Relaxed structures from a DFT study of W on Si's site at the C core of the basal 30° Shockley partial in SiC (P63mc)

They can include metastable forms and reference structures, such as a clean host or a free molecule. Learned potentials proposed many of the starting structures, and made any amorphous part.

The defect in the dipole's cell (C448Si447W, net moment 2 μB), relaxed in r2SCAN:
896
Lattice="19.1785 -20.1684 -0.681 18.2296 20.1684 0.7312 0 0 12.3107" pbc="T T T"
Si 11.88 0.267 0.045
Si 20.818 -2.199 0.133
C 15.399 -0.33 0.087
C 17.268 -17.957 0.193
Si 20.833 -17.33 0.2
C 20.897 -5.352 0.242
Si 19.106 -4.728 0.229
C 19.053 -2.834 0.158
C 24.431 -2.799 0.185
Si 15.493 -2.219 0.192
Si 26.207 -2.136 0.197
C 15.552 -15.434 0.286
C 20.886 -15.439 0.252
Si 19.113 -14.808 0.262
C 19.141 -12.912 0.293
C 24.503 -12.918 0.318
Si 15.585 -12.288 0.325
Si 20.925 -12.286 0.294
C 15.593 -10.404 0.325
C 20.932 -10.395 0.305
Si 17.37 -9.772 0.303
Si 22.714 -9.76 0.326
C 17.362 -7.879 0.285
C 22.706 -7.859 0.319
Si 15.583 -7.261 0.298
Si 20.918 -7.243 0.285
C 15.563 -5.376 0.271
Si 13.783 -4.756 0.31
Si 24.473 -4.695 0.279
C 13.744 -2.863 0.274
Si 10.254 -2.319 0.333
C 13.806 -12.904 0.364
C 10.258 -10.392 0.426
C 26.289 -10.397 0.387
Si 12.037 -9.776 0.375
C 12.034 -7.894 0.355
Si 10.254 -7.288 0.415
Si 26.285 -7.209 0.393
C 10.251 -5.416 0.418
C 26.28 -5.297 0.359
Si 28.072 -9.764 0.453
C 28.067 -7.852 0.478
Si 8.481 -4.791 0.495
Si 29.894 -4.698 0.544
C 8.489 -2.914 0.534
C 31.672 -5.35 0.597
C 29.938 -2.8 0.604
Si 8.688 0.261 0.607
C 3.204 -2.86 0.668
Si 4.978 -2.25 0.679
Si 31.751 -2.191 0.69
C 31.877 -0.297 0.837
Si 3.289 0.312 0.807
Si 35.417 0.321 0.838
C 4.999 -0.383 0.898
Si 30.14 0.345 0.91
C 3.425 2.204 0.881
C 8.859 2.126 0.998
C 30.201 2.243 1.026
Si 7.068 2.828 0.964
Si 33.738 2.845 0.962
C 7.102 4.716 1.016
Si 5.306 5.349 0.971
Si 7.114 7.868 1.045
Si 28.479 2.971 1.142
Si 10.701 5.302 1.126
Si 32.017 5.374 1.07
C 10.691 7.216 1.127
C 28.491 4.827 1.163
Si 26.71 5.42 1.24
C 26.709 7.296 1.231
Si 12.474 7.855 1.208
Si 28.488 7.903 1.172
C 12.465 9.756 1.217
Si 24.926 10.397 1.226
C 24.928 12.278 1.22
Si 12.472 12.924 1.249
C 24.998 2.252 1.315
C 12.5 4.686 1.26
C 23.183 4.752 1.322
Si 16.079 5.35 1.328
Si 21.405 5.371 1.342
C 16.053 7.246 1.284
C 21.384 7.263 1.309
Si 17.828 7.875 1.304
Si 23.154 7.895 1.283
C 17.818 9.763 1.292
C 23.15 9.774 1.264
Si 14.249 10.39 1.262
Si 19.596 10.396 1.292
C 14.253 12.291 1.282
C 19.601 12.288 1.299
Si 17.826 12.913 1.308
Si 23.158 12.906 1.267
C 17.85 14.802 1.339
C 23.172 14.791 1.298
Si 16.078 15.437 1.338
Si 21.402 15.42 1.336
Si 25.073 0.353 1.437
C 14.344 2.19 1.422
C 19.708 2.215 1.428
Si 12.529 2.788 1.355
Si 17.92 2.837 1.427
Si 23.224 2.864 1.371
C 17.867 4.725 1.358
C 16.128 17.333 1.4
Si 17.918 17.962 1.417
C 23.342 -0.297 1.526
Si 19.808 0.32 1.535
C 17.997 19.858 1.496
C 18.061 -0.322 1.575
Si 14.457 0.299 1.6
C 19.927 -17.958 1.724
Si 18.164 -17.327 1.742
C 16.395 -2.846 1.731
C 21.73 -2.822 1.695
Si 18.151 -2.21 1.685
Si 23.501 -2.181 1.689
C 12.668 -0.351 1.694
C 18.214 -15.438 1.796
Si 16.446 -14.805 1.825
Si 21.793 -14.813 1.8
C 21.82 -12.914 1.831
Si 18.252 -12.289 1.836
C 18.26 -10.401 1.841
Si 20.039 -9.766 1.84
C 14.695 -7.881 1.846
C 20.031 -7.871 1.826
Si 18.248 -7.252 1.817
C 18.226 -5.364 1.78
C 23.581 -5.333 1.82
Si 16.442 -4.739 1.791
Si 21.782 -4.717 1.776
C 27.206 -2.72 1.816
Si 12.831 -2.234 1.805
C 16.471 -12.912 1.855
Si 12.924 -12.276 1.914
Si 23.607 -12.289 1.854
C 12.928 -10.398 1.906
C 23.61 -10.393 1.872
Si 14.703 -9.772 1.867
Si 25.394 -9.756 1.916
C 25.388 -7.845 1.922
Si 12.914 -7.267 1.882
Si 23.597 -7.228 1.862
C 12.895 -5.38 1.865
Si 11.115 -4.76 1.941
Si 27.19 -4.653 1.904
C 11.07 -2.833 1.947
Si 9.365 -9.777 1.973
C 9.363 -7.902 1.96
Si 7.59 -7.282 2.02
Si 28.965 -7.221 2.035
C 7.599 -5.409 2.042
C 28.975 -5.316 2.052
Si 5.841 -4.762 2.107
Si 7.665 -2.263 2.114
Si 29.05 -2.158 2.144
Si 32.579 -4.722 2.16
C 5.882 -2.876 2.172
C 32.629 -2.825 2.228
Si 2.336 -2.212 2.219
C 7.827 -0.368 2.196
Si 34.428 -2.201 2.266
C 2.386 -0.317 2.313
Si 0.647 0.32 2.325
Si 6.027 0.292 2.321
Si 27.634 0.55 2.347
C 34.516 -0.306 2.366
Si 32.759 0.33 2.402
Si 4.347 2.822 2.437
C 29.272 -0.293 2.455
C 6.132 2.182 2.458
C 32.844 2.22 2.497
C 4.397 4.716 2.492
Si 9.789 2.735 2.626
Si 31.091 2.861 2.567
C 9.796 4.654 2.632
C 31.125 4.75 2.615
Si 8.008 5.328 2.572
C 8.012 7.235 2.593
C 27.619 2.369 2.705
Si 29.37 5.418 2.694
C 29.377 7.295 2.703
Si 9.796 7.857 2.657
C 9.789 9.761 2.682
Si 11.571 10.396 2.747
Si 25.852 2.917 2.825
C 25.828 4.79 2.798
Si 13.398 5.331 2.801
Si 24.055 5.396 2.844
C 13.377 7.232 2.762
C 18.721 7.254 2.85
C 24.043 7.28 2.82
Si 15.155 7.866 2.811
Si 20.494 7.882 2.846
Si 25.818 7.902 2.776
C 15.144 9.759 2.807
C 20.486 9.768 2.829
C 25.816 9.775 2.757
Si 16.925 10.393 2.829
Si 22.262 10.399 2.808
C 11.57 12.303 2.773
C 16.93 12.29 2.842
C 22.266 12.287 2.808
Si 15.152 12.915 2.831
Si 20.493 12.91 2.839
C 11.613 2.138 2.898
C 22.357 2.229 2.93
C 15.193 4.714 2.868
C 20.528 4.735 2.893
Si 18.747 5.36 2.89
C 15.176 14.807 2.862
C 20.512 14.795 2.87
Si 18.745 15.432 2.888
C 18.787 17.326 2.947
C 26.054 -0.247 2.99
Si 22.446 0.335 3.046
C 17.04 2.206 2.975
Si 15.242 2.824 2.95
Si 20.578 2.847 2.952
C 15.407 -0.334 3.131
C 20.7 -0.311 3.093
Si 17.153 0.31 3.088
C 19.051 -2.834 3.239
Si 20.815 -2.199 3.213
C 17.267 -17.956 3.271
Si 20.835 -17.333 3.275
C 20.889 -15.442 3.329
Si 19.114 -14.809 3.339
C 15.564 -5.376 3.345
C 20.896 -5.353 3.322
Si 19.105 -4.729 3.308
C 13.745 -2.867 3.33
C 24.448 -2.786 3.262
Si 15.494 -2.223 3.257
Si 26.236 -2.117 3.281
Si 11.796 0.256 3.293
C 15.552 -15.434 3.364
C 13.807 -12.904 3.442
C 19.142 -12.913 3.37
C 24.501 -12.92 3.395
Si 15.585 -12.288 3.402
Si 20.926 -12.289 3.371
C 15.593 -10.404 3.4
C 20.932 -10.397 3.382
Si 17.37 -9.772 3.38
Si 22.714 -9.761 3.404
C 12.034 -7.894 3.432
C 17.363 -7.879 3.361
C 22.705 -7.86 3.397
Si 15.584 -7.262 3.375
Si 20.918 -7.243 3.363
C 26.282 -5.297 3.435
Si 13.784 -4.758 3.382
Si 24.479 -4.688 3.356
C 10.257 -10.391 3.504
C 26.288 -10.398 3.465
Si 12.037 -9.776 3.451
Si 28.071 -9.764 3.53
Si 10.254 -7.289 3.483
Si 26.285 -7.209 3.47
C 10.249 -5.418 3.489
C 28.067 -7.852 3.555
Si 8.477 -4.794 3.581
Si 29.892 -4.699 3.627
C 8.477 -2.92 3.641
Si 10.231 -2.317 3.593
C 31.671 -5.35 3.675
C 3.218 -2.847 3.736
C 29.934 -2.802 3.694
Si 4.999 -2.225 3.72
Si 31.745 -2.187 3.775
C 5.078 -0.329 3.814
Si 3.322 0.31 3.841
Si 8.6 0.264 3.841
C 31.856 -0.293 3.933
Si 35.413 0.321 3.919
Si 30.099 0.353 4.005
C 3.428 2.201 3.953
Si 7.042 2.81 4.033
Si 33.737 2.847 4.04
Si 5.302 5.346 4.048
C 8.818 2.142 4.089
C 30.204 2.241 4.11
C 7.087 4.702 4.083
Si 32.018 5.375 4.147
Si 7.113 7.867 4.123
C 10.223 -0.507 4.156
Si 28.474 2.928 4.229
C 28.486 4.803 4.245
Si 10.704 5.302 4.201
C 10.693 7.216 4.204
Si 28.487 7.905 4.25
C 12.507 4.69 4.332
Si 26.712 5.414 4.318
C 26.71 7.293 4.308
Si 12.475 7.855 4.285
C 12.466 9.755 4.295
C 23.15 9.774 4.341
Si 14.249 10.39 4.34
Si 24.927 10.396 4.303
C 24.929 12.277 4.297
Si 12.472 12.924 4.326
Si 23.157 12.903 4.343
C 24.998 2.261 4.39
Si 12.542 2.798 4.426
Si 23.225 2.865 4.446
C 17.866 4.724 4.436
C 23.182 4.753 4.399
Si 16.078 5.348 4.406
Si 21.405 5.372 4.419
C 16.053 7.245 4.362
C 21.384 7.263 4.386
Si 17.828 7.874 4.382
Si 23.154 7.894 4.36
C 17.817 9.763 4.37
Si 19.596 10.396 4.369
C 14.252 12.291 4.36
C 19.601 12.288 4.377
Si 17.826 12.912 4.386
C 17.849 14.802 4.417
C 23.172 14.784 4.372
Si 16.078 15.437 4.416
Si 21.408 15.427 4.41
Si 25.113 0.37 4.498
C 14.361 2.192 4.495
C 19.705 2.215 4.506
Si 17.917 2.835 4.505
C 16.127 17.332 4.478
Si 17.915 17.962 4.496
C 23.363 -0.288 4.587
Si 19.798 0.32 4.614
C 17.988 19.858 4.58
C 12.851 -0.366 4.749
C 18.043 -0.32 4.655
Si 14.54 0.298 4.661
C 19.932 -17.961 4.801
Si 18.166 -17.33 4.819
C 16.385 -2.843 4.809
C 21.734 -2.819 4.77
Si 18.144 -2.209 4.763
Si 23.506 -2.173 4.762
C 18.216 -15.44 4.873
Si 16.446 -14.805 4.903
Si 21.791 -14.811 4.879
C 16.471 -12.912 4.933
C 21.818 -12.913 4.909
Si 18.252 -12.29 4.914
Si 23.607 -12.292 4.932
C 18.26 -10.401 4.918
C 23.61 -10.394 4.95
Si 14.708 -9.778 4.944
Si 20.039 -9.768 4.918
C 14.706 -7.894 4.924
C 20.03 -7.871 4.903
Si 18.246 -7.253 4.894
Si 23.598 -7.228 4.938
C 12.929 -5.42 4.942
C 18.223 -5.364 4.858
C 23.583 -5.333 4.894
Si 16.437 -4.738 4.87
Si 21.784 -4.715 4.852
C 27.197 -2.73 4.898
Si 12.876 -2.261 4.878
Si 12.925 -12.275 4.991
C 12.929 -10.397 4.983
Si 25.394 -9.755 4.994
C 9.366 -7.893 5.038
C 25.388 -7.844 4.999
Si 12.931 -7.287 4.959
Si 11.156 -4.839 5.014
Si 27.188 -4.656 4.983
C 11.17 -3.01 5.016
Si 9.366 -9.773 5.051
Si 7.588 -7.282 5.098
Si 28.965 -7.223 5.113
C 7.59 -5.41 5.121
C 28.972 -5.32 5.131
Si 5.828 -4.763 5.179
Si 32.58 -4.723 5.237
C 5.845 -2.878 5.237
Si 7.603 -2.254 5.193
Si 29.021 -2.147 5.223
C 32.632 -2.828 5.303
Si 2.35 -2.212 5.292
Si 34.428 -2.201 5.343
C 7.617 -0.359 5.29
C 2.428 -0.316 5.37
C 34.517 -0.306 5.441
Si 0.666 0.316 5.394
Si 5.93 0.304 5.365
C 29.16 -0.262 5.516
Si 32.768 0.331 5.472
C 6.105 2.191 5.532
Si 4.335 2.831 5.516
C 32.846 2.221 5.574
Si 31.095 2.864 5.641
C 4.39 4.721 5.57
Si 8.006 5.315 5.642
Si 9.805 2.744 5.689
C 9.801 4.657 5.706
C 31.126 4.752 5.692
C 8.01 7.227 5.667
Si 9.795 7.853 5.733
C 27.591 2.373 5.778
Si 29.372 5.42 5.763
C 13.376 7.23 5.841
C 29.378 7.296 5.777
C 9.788 9.759 5.759
C 25.817 9.776 5.834
Si 11.57 10.395 5.824
C 10.249 -0.516 5.894
Si 25.837 2.928 5.899
C 15.192 4.713 5.949
C 25.822 4.797 5.877
Si 13.396 5.327 5.882
Si 24.051 5.399 5.922
C 18.722 7.254 5.927
C 24.042 7.283 5.898
Si 15.155 7.865 5.889
Si 20.494 7.882 5.923
Si 25.818 7.902 5.853
C 15.144 9.758 5.885
C 20.486 9.767 5.906
Si 16.925 10.392 5.906
Si 22.262 10.398 5.885
C 11.569 12.302 5.851
C 16.93 12.289 5.919
C 22.266 12.286 5.886
Si 15.152 12.914 5.908
Si 20.494 12.911 5.915
C 15.176 14.806 5.939
C 20.515 14.799 5.945
C 25.947 -0.284 6.047
C 11.642 2.155 5.956
C 22.361 2.229 6.007
Si 15.239 2.823 6.03
Si 20.58 2.846 6.029
C 20.529 4.735 5.97
Si 18.747 5.36 5.967
Si 18.747 15.434 5.964
C 18.793 17.329 6.022
Si 22.458 0.335 6.114
Si 27.589 0.554 6.142
C 17.038 2.206 6.057
C 15.399 -0.33 6.241
C 20.708 -0.311 6.165
Si 11.873 0.266 6.2
Si 17.148 0.311 6.186
C 17.267 -17.957 6.349
C 19.053 -2.834 6.313
C 24.431 -2.799 6.341
Si 15.493 -2.219 6.347
Si 20.818 -2.199 6.288
Si 20.836 -17.334 6.354
C 15.552 -15.434 6.442
C 20.889 -15.443 6.408
Si 19.114 -14.809 6.417
C 19.142 -12.914 6.447
Si 20.926 -12.289 6.449
C 17.362 -7.879 6.44
Si 20.919 -7.243 6.44
C 15.563 -5.376 6.426
C 20.897 -5.352 6.398
Si 19.106 -4.729 6.384
Si 24.473 -4.695 6.434
C 13.744 -2.863 6.428
Si 26.207 -2.136 6.353
C 13.806 -12.904 6.519
C 24.503 -12.924 6.473
Si 15.585 -12.288 6.481
C 15.593 -10.404 6.48
C 20.933 -10.397 6.46
C 26.288 -10.398 6.541
Si 12.037 -9.776 6.53
Si 17.37 -9.772 6.458
Si 22.714 -9.76 6.481
C 12.034 -7.894 6.51
C 22.706 -7.859 6.474
Si 15.583 -7.261 6.453
Si 26.284 -7.209 6.549
C 26.28 -5.297 6.515
Si 13.783 -4.757 6.465
Si 10.252 -2.32 6.487
C 10.258 -10.393 6.581
Si 28.071 -9.764 6.608
C 28.066 -7.853 6.634
Si 10.254 -7.288 6.57
C 10.251 -5.416 6.573
Si 8.481 -4.79 6.646
Si 29.894 -4.698 6.699
C 8.49 -2.911 6.683
Si 8.673 0.247 6.738
C 31.671 -5.35 6.752
C 3.217 -2.85 6.817
C 29.938 -2.801 6.759
Si 4.997 -2.229 6.793
Si 31.75 -2.191 6.846
C 5.069 -0.334 6.872
Si 3.32 0.307 6.928
C 31.876 -0.297 6.993
Si 35.411 0.321 6.991
C 3.427 2.199 7.034
Si 30.14 0.345 7.066
C 8.853 2.116 7.146
Si 7.056 2.79 7.1
Si 33.738 2.846 7.118
Si 5.306 5.339 7.125
C 30.201 2.243 7.181
C 7.094 4.689 7.157
Si 32.017 5.375 7.225
Si 7.113 7.867 7.198
Si 28.479 2.972 7.298
C 28.49 4.827 7.318
Si 10.703 5.301 7.279
C 10.693 7.216 7.281
Si 28.488 7.903 7.327
C 12.501 4.686 7.415
Si 26.71 5.42 7.396
C 16.053 7.246 7.44
C 26.709 7.296 7.386
Si 12.475 7.855 7.363
Si 23.154 7.894 7.439
C 12.465 9.756 7.372
C 17.818 9.763 7.447
C 23.149 9.773 7.42
Si 14.249 10.39 7.417
Si 19.596 10.396 7.446
Si 24.926 10.395 7.381
C 14.252 12.291 7.437
C 24.928 12.276 7.375
Si 12.472 12.924 7.404
Si 23.157 12.901 7.421
C 23.171 14.781 7.449
C 24.998 2.252 7.471
Si 12.53 2.788 7.509
Si 23.224 2.864 7.527
C 17.867 4.725 7.514
C 23.183 4.752 7.477
Si 16.079 5.35 7.483
Si 21.405 5.371 7.498
C 21.384 7.262 7.464
Si 17.829 7.875 7.46
C 19.601 12.288 7.452
Si 17.826 12.912 7.462
C 17.849 14.802 7.492
Si 16.078 15.437 7.493
Si 21.408 15.425 7.489
Si 25.073 0.353 7.592
C 14.345 2.19 7.577
C 19.708 2.215 7.583
Si 17.92 2.837 7.582
C 16.126 17.332 7.554
Si 17.914 17.962 7.57
C 17.988 19.858 7.647
C 18.061 -0.322 7.729
C 23.342 -0.297 7.682
Si 19.808 0.32 7.69
Si 18.151 -2.21 7.84
Si 23.501 -2.181 7.845
C 12.669 -0.352 7.846
Si 14.457 0.299 7.753
C 19.929 -17.96 7.878
Si 18.165 -17.328 7.896
C 18.226 -5.365 7.935
Si 16.442 -4.739 7.947
Si 21.782 -4.717 7.931
C 16.395 -2.846 7.886
C 21.73 -2.822 7.85
C 18.215 -15.439 7.95
Si 16.446 -14.805 7.98
Si 21.795 -14.816 7.956
C 16.471 -12.913 8.01
C 21.82 -12.916 7.986
Si 18.252 -12.29 7.991
Si 23.607 -12.29 8.009
C 18.26 -10.402 7.996
C 23.61 -10.393 8.026
Si 14.703 -9.772 8.022
Si 20.039 -9.767 7.995
C 14.695 -7.881 8.002
C 20.031 -7.871 7.98
Si 12.914 -7.267 8.037
Si 18.248 -7.252 7.972
Si 23.597 -7.228 8.017
C 12.896 -5.381 8.02
C 23.581 -5.333 7.975
C 27.206 -2.72 7.972
Si 12.832 -2.235 7.959
Si 12.924 -12.276 8.069
C 12.928 -10.399 8.061
Si 9.365 -9.778 8.129
Si 25.394 -9.756 8.071
C 9.364 -7.903 8.115
C 25.387 -7.845 8.077
Si 11.115 -4.76 8.095
Si 27.19 -4.653 8.06
C 11.071 -2.834 8.1
Si 7.591 -7.283 8.174
Si 28.965 -7.222 8.19
C 7.6 -5.41 8.195
C 28.975 -5.316 8.207
Si 5.84 -4.766 8.248
Si 32.579 -4.722 8.315
C 5.882 -2.882 8.296
Si 7.666 -2.267 8.262
Si 29.05 -2.158 8.3
C 7.831 -0.372 8.334
C 32.629 -2.825 8.383
Si 2.335 -2.216 8.364
Si 34.428 -2.201 8.422
C 2.388 -0.32 8.43
Si 6.026 0.279 8.383
C 34.516 -0.306 8.522
Si 0.649 0.318 8.464
Si 27.634 0.55 8.503
C 29.272 -0.293 8.611
Si 32.759 0.33 8.558
C 6.131 2.17 8.61
Si 4.35 2.816 8.591
C 4.398 4.712 8.648
C 32.844 2.219 8.652
Si 31.091 2.861 8.722
Si 8.007 5.324 8.714
C 8.012 7.233 8.74
Si 9.79 2.735 8.774
C 9.796 4.652 8.782
C 31.125 4.75 8.77
Si 29.37 5.418 8.85
Si 9.796 7.856 8.809
C 9.789 9.76 8.837
C 27.619 2.369 8.861
C 13.377 7.232 8.917
C 29.377 7.295 8.858
Si 25.818 7.902 8.932
C 25.816 9.775 8.913
Si 11.57 10.395 8.902
C 11.569 12.302 8.928
Si 25.852 2.917 8.98
C 15.193 4.714 9.023
C 20.528 4.735 9.049
C 25.828 4.791 8.953
Si 13.398 5.331 8.956
Si 18.746 5.36 9.045
Si 24.055 5.396 9
C 18.721 7.254 9.005
C 24.043 7.28 8.975
Si 15.155 7.866 8.967
Si 20.494 7.882 9.001
C 15.144 9.759 8.962
C 20.486 9.768 8.984
Si 16.925 10.393 8.984
Si 22.262 10.399 8.963
C 16.931 12.289 8.997
C 22.266 12.287 8.964
Si 15.152 12.915 8.986
Si 20.493 12.909 8.991
C 15.176 14.807 9.017
C 20.511 14.793 9.02
Si 18.744 15.431 9.04
C 26.054 -0.247 9.146
C 11.615 2.138 9.051
C 17.041 2.206 9.13
C 22.357 2.229 9.085
Si 15.243 2.824 9.105
Si 20.578 2.847 9.108
C 18.786 17.325 9.097
C 20.7 -0.311 9.248
Si 17.153 0.31 9.243
Si 22.446 0.335 9.202
C 15.408 -0.334 9.285
C 17.269 -17.957 9.426
Si 20.839 -17.335 9.431
C 19.051 -2.834 9.394
C 24.448 -2.786 9.417
Si 15.494 -2.222 9.412
Si 20.815 -2.199 9.368
Si 26.235 -2.117 9.436
Si 11.806 0.256 9.446
C 15.553 -15.434 9.519
C 20.889 -15.443 9.485
Si 19.114 -14.81 9.494
C 19.141 -12.914 9.525
C 24.501 -12.916 9.55
Si 20.925 -12.287 9.526
C 20.932 -10.396 9.536
Si 17.37 -9.772 9.535
C 17.363 -7.879 9.516
Si 15.584 -7.262 9.531
Si 20.918 -7.243 9.518
C 15.564 -5.376 9.5
C 20.896 -5.353 9.477
Si 13.784 -4.759 9.537
Si 19.105 -4.729 9.463
Si 24.479 -4.688 9.511
C 13.745 -2.867 9.485
C 13.807 -12.904 9.597
Si 15.586 -12.288 9.557
C 15.593 -10.404 9.555
C 26.289 -10.398 9.619
Si 12.038 -9.776 9.606
Si 22.714 -9.761 9.558
C 12.034 -7.894 9.588
C 22.705 -7.86 9.552
Si 10.254 -7.29 9.638
Si 26.285 -7.209 9.625
C 10.25 -5.42 9.644
C 26.282 -5.297 9.591
C 10.257 -10.391 9.66
Si 28.072 -9.764 9.685
C 28.067 -7.852 9.711
Si 8.478 -4.798 9.732
Si 10.235 -2.318 9.745
C 31.671 -5.35 9.831
Si 29.892 -4.699 9.782
C 8.479 -2.926 9.789
C 29.934 -2.802 9.849
Si 4.978 -2.263 9.828
C 5.011 -0.405 9.78
C 3.202 -2.866 9.885
Si 31.746 -2.187 9.93
Si 3.305 0.301 9.96
Si 8.621 0.274 9.966
C 31.857 -0.293 10.089
Si 35.419 0.32 10.072
C 3.437 2.195 10.11
Si 30.1 0.352 10.161
C 8.823 2.146 10.24
Si 7.052 2.83 10.184
Si 33.739 2.846 10.195
C 7.093 4.72 10.228
Si 5.302 5.351 10.202
C 10.237 -0.507 10.301
C 30.204 2.24 10.265
Si 32.019 5.374 10.302
Si 7.113 7.867 10.276
Si 28.474 2.928 10.384
C 28.486 4.803 10.4
Si 10.703 5.302 10.354
C 10.692 7.216 10.358
Si 12.474 7.855 10.44
Si 28.487 7.905 10.405
C 24.998 2.261 10.545
C 12.506 4.691 10.486
Si 26.712 5.414 10.474
C 16.052 7.245 10.518
C 21.384 7.263 10.542
C 26.71 7.294 10.464
Si 17.828 7.874 10.537
Si 23.154 7.895 10.516
C 12.466 9.755 10.45
C 17.817 9.763 10.525
C 23.15 9.774 10.497
Si 14.249 10.39 10.495
Si 19.596 10.395 10.524
Si 24.927 10.397 10.458
C 14.253 12.291 10.515
C 19.602 12.288 10.531
C 24.929 12.279 10.452
Si 12.472 12.924 10.482
Si 17.826 12.912 10.541
Si 23.158 12.905 10.498
C 23.172 14.79 10.524
C 14.362 2.192 10.649
Si 12.543 2.798 10.581
Si 23.224 2.865 10.602
C 17.865 4.724 10.592
C 23.182 4.753 10.554
Si 16.077 5.348 10.562
Si 21.405 5.372 10.575
C 17.85 14.802 10.572
Si 16.079 15.437 10.571
Si 21.4 15.417 10.563
C 16.129 17.332 10.632
Si 17.918 17.961 10.649
C 23.363 -0.288 10.742
Si 25.112 0.37 10.653
C 19.705 2.215 10.662
Si 17.917 2.835 10.66
C 17.998 19.857 10.73
C 18.043 -0.32 10.81
Si 14.544 0.298 10.817
Si 19.798 0.32 10.769
C 21.734 -2.819 10.925
Si 18.144 -2.209 10.919
Si 23.506 -2.173 10.917
C 12.856 -0.366 10.905
C 19.935 -17.962 10.956
Si 18.167 -17.331 10.974
C 18.216 -15.44 11.028
Si 21.786 -14.801 11.034
Si 18.246 -7.252 11.05
C 18.223 -5.364 11.013
C 23.583 -5.333 11.05
Si 16.437 -4.738 11.025
Si 21.784 -4.715 11.007
C 16.384 -2.843 10.965
Si 12.877 -2.261 11.034
Si 16.447 -14.806 11.058
C 16.471 -12.912 11.088
C 21.814 -12.906 11.064
Si 12.925 -12.275 11.146
Si 18.252 -12.29 11.069
Si 23.606 -12.289 11.087
C 12.929 -10.397 11.139
C 18.26 -10.401 11.073
C 23.61 -10.392 11.105
Si 14.708 -9.778 11.1
Si 20.039 -9.767 11.073
Si 25.394 -9.756 11.149
C 14.706 -7.894 11.079
C 20.03 -7.871 11.059
Si 12.931 -7.287 11.115
Si 23.598 -7.228 11.094
C 12.929 -5.42 11.098
Si 27.188 -4.656 11.138
C 27.197 -2.73 11.053
Si 9.366 -9.772 11.207
C 9.364 -7.891 11.193
C 25.388 -7.844 11.154
Si 11.155 -4.84 11.17
C 11.17 -3.01 11.171
Si 7.586 -7.279 11.254
Si 28.965 -7.223 11.268
C 7.588 -5.403 11.277
C 28.972 -5.32 11.286
Si 5.824 -4.755 11.335
Si 7.616 -2.275 11.344
Si 32.581 -4.723 11.392
C 5.833 -2.849 11.391
Si 2.352 -2.218 11.446
Si 29.021 -2.147 11.379
C 7.693 -0.389 11.431
C 32.634 -2.828 11.459
Si 34.431 -2.202 11.498
C 2.441 -0.32 11.524
Si 0.672 0.315 11.548
W 5.846 0.28 11.508
C 34.523 -0.307 11.596
Si 32.771 0.331 11.627
C 29.16 -0.262 11.671
C 32.848 2.221 11.729
C 6.133 2.314 11.714
Si 4.338 2.853 11.677
C 4.381 4.742 11.726
Si 9.808 2.747 11.845
Si 31.096 2.863 11.796
C 31.127 4.752 11.847
Si 8.007 5.323 11.798
C 8.011 7.232 11.822
C 27.591 2.373 11.934
C 9.8 4.659 11.861
Si 29.372 5.42 11.919
C 29.378 7.296 11.932
Si 9.795 7.855 11.888
C 9.789 9.76 11.914
C 25.822 4.797 12.032
Si 13.395 5.328 12.037
C 13.375 7.23 11.996
Si 15.154 7.865 12.045
Si 25.818 7.903 12.008
C 15.144 9.758 12.04
C 25.816 9.777 11.99
Si 11.57 10.395 11.98
Si 22.262 10.4 12.041
C 11.569 12.302 12.006
C 22.268 12.289 12.042
C 10.259 -0.516 12.053
C 11.645 2.156 12.111
Si 25.837 2.928 12.055
C 15.191 4.713 12.104
C 20.529 4.735 12.126
Si 18.747 5.36 12.122
Si 24.051 5.399 12.077
C 18.722 7.254 12.083
C 24.042 7.283 12.053
Si 20.494 7.882 12.078
C 20.486 9.768 12.062
Si 16.925 10.392 12.062
C 16.931 12.289 12.075
Si 15.152 12.914 12.064
Si 20.493 12.908 12.071
C 15.177 14.806 12.095
C 20.513 14.793 12.102
Si 18.747 15.433 12.12
C 25.947 -0.284 12.202
C 17.038 2.206 12.213
C 22.361 2.229 12.162
Si 15.239 2.824 12.186
Si 20.58 2.846 12.185
C 18.794 17.328 12.178
C 20.708 -0.311 12.321
Si 17.149 0.311 12.342
Si 22.458 0.335 12.269
Si 27.589 0.554 12.297
